Compound & Symmetry & System & Functional & Remark & Result \\
\hline
orthorhombic MgBi2 & Cmcm, no. 63 & - & PBEsol & - & V/N 27 Å3/atom \\
PbGeO2 & - & atomically thin sheet & PBE & - & E_vac − E_VBM 4.6 eV \\
GeSi3C4 & P3m1 & on the lattice of PbSi3C4 & HSEsol & - & calculated smallest direct gap 4.161 eV \\
Sb2SeTe2 & - & sheet, -1% uniaxial strain along a shortest lattice vector & PBE+D3(BJ)+SOC & doubtful & E_vac − E_CBM 4.8 eV \\
HfTiO4 & Pnc2 & -2.4% biaxial strain in the (001) plane & PBE & - & total energy per atom referenced to zero strain 14.26 meV/atom; direction-averaged in-plane stress σip (positive for tension) -7.936 GPa \\
cubic Sc3BSn & Pm-3m, no. 221 & +1% [111] uniaxial strain & PBE & without LO-TO splitting & highest optical phonon frequency at Γ 468 cm⁻¹ \\
cubic Cs2NaAgF6 & Fm-3m, no. 225 & - & PBEsol & without LO-TO splitting & highest optical phonon frequency at Γ 426 cm⁻¹ \\
trigonal NbWMo & P3m1, no. 156 & at a pressure of 2 GPa & PW91 & - & mean density of states in a window of roughly ±0.2 eV centred on EF 0.499 states/eV per atom; average electron speed at the Fermi level 7.778 10⁵ m/s \\
orthorhombic Na2NiO2 & Immm, no. 71 & - & B3LYP & - & calculated smallest direct gap 3.887 eV \\
In4AlGaSb6 & P3m1 & -1.6% biaxial strain in the (0001) plane & PBE & - & direction-averaged in-plane stress σip (positive for tension) -1.436 GPa \\
HfTaTi2Si4 & Pmmm & at 12 GPa & LDA & - & mean density of states in a window of roughly ±0.2 eV centred on EF 0.509 states/eV per atom \\
rhombohedral AgNiAsCl & R3m, no. 160 & - & PBE & - & ΔHf -0.2 eV per atom \\
tetragonal ordered CdSe0.4Te0.6 & I-4m2, no. 119 & - & LDA & - & orientationally averaged effective hole mass (harmonic average) 0.106 m_e \\
Os2B3C & Pmn21 & - & PET-OMat-S (machine-learned potential) & without LO-TO splitting & highest optical phonon frequency at Γ 898 cm⁻¹ \\
monoclinic Pb6HgZnSe8 & P2/m, no. 10 & (001) plane strained biaxially by +2.4%, remaining dimensions unchanged & PBE & - & mean nearest-neighbour distance 2.786 angstrom; min. Hg–1NN distance 2.531 angstrom; maximum distance from Hg to its first-shell neighbors 2.531 angstrom \\
rhombohedral RuNi & R-3m, no. 166 & (0001) plane strained biaxially by +1.5%, remaining dimensions unchanged & PBE & - & mean density of states in a window of roughly ±0.2 eV centred on EF 1.448 states/eV per atom; average electron speed at the Fermi level 3.475 10⁵ m/s; total energy per atom referenced to zero strain 10.22 meV/atom; direction-averaged in-plane stress σip (positive for tension) 8.676 GPa \\
rhombohedral CoFe & R-3m, no. 166 & - & PBEsol & - & c-axis unscreened plasma energy 5.618 eV; mean ρ0 × λ over crystal directions 5.922 10⁻¹⁶ Ω m²; ρλ perpendicular to the c-axis 5.464 10⁻¹⁶ Ω m²; product of resistivity and electron mean free path along the c direction 7.114 10⁻¹⁶ Ω m² \\
tetragonal PbMgSSe & P4/mmm, no. 123 & - & PBEsol & - & ΔHf -0.8 eV per atom \\
Zr3Ge3N8 & R3 & - & SevenNet-l3i5 (machine-learned potential) & doubtful: it relaxed to a cell whose proportions differ from the given one's by over 8%; without LO-TO splitting & highest optical phonon frequency at Γ 761 cm⁻¹ \\
trigonal MgCdNF & P3m1, no. 156 & - & MACE-MPA-0 (machine-learned potential) & - & softest optical mode frequency at q = 0 (negative if unstable) 66.26 cm⁻¹ \\
rhombohedral PtCo3SnS2 & R-3m, no. 166 & - & PBEsol & doubtful & mean density of states in a window of roughly ±0.2 eV centred on EF 0.837 states/eV per atom; spin polarization P close to the Fermi level -6.65 % \\
In2TeSe & P4/mmm & - & LDA & doubtful & mean density of states in a window of roughly ±0.2 eV centred on EF 0.557 states/eV per atom; average electron speed at the Fermi level 6.128 10⁵ m/s \\
orthorhombic YSc2In2N5 & Imm2, no. 44 & biaxially strained by +1% in the (001) plane & r2SCAN & doubtful & orientationally averaged effective hole mass (harmonic average) 0.441 m_e \\
monoclinic CuGaSSe & Cc, no. 9 & - & PBE & without LO-TO splitting & highest optical phonon frequency at Γ 316 cm⁻¹ \\